When a Si dopant on a Se site in AsGeSe [Pnna, no. 52] is calculated with HSE06, the nearest-neighbour Si–Ge distance, charge state +2 is 2.33 angstrom, the displacement of Si from the lattice site in charge state +2 is 1.09 angstrom, the nearest-neighbour Si–Ge distance, charge state 0 is 2.36 angstrom, the displacement of Si from the lattice site in charge state 0 is 0.75 angstrom, the nearest-neighbour Si–Ge distance, charge state -2 is 2.39 angstrom and the displacement of Si from the lattice site in charge state -2 is 0.37 angstrom.